Simulation summary

We ran TM on ordered Al0.5Ga1.5Te5 [Cm] (remark: doubtful: it includes the strain energy of another functional's geometry) and found that its energy relative to the composition-weighted average of Ga2Te5 and Al2Te5 in their Cmc21 forms is 0.831 meV atom⁻¹.